{"formula": "bare a-InGaZnO4", "case": "surface Ga atom (bonded to 3 O, and to F of the adsorbate; 1.6 Å below the adsorbate-free surface's top heavy atom) beside reacted F2 (split into F (on Ga and Zn) and F (on Zn)), adsorbed at an areal density of 0.86/nm²", "xc": "HSE06 ΔSCF on r²SCAN+rVV10 geometries", "remark": "its lab check passed, but had no case like this; one small patch, and a learned potential made the glass; its calibration, in a metal, may not carry over; other products may be lower", "binding energy E_b of the gallium 2p3/2 level with respect to the vacuum level of the surface without adsorbates (calibrated to one measured line) [eV]": 1123.17}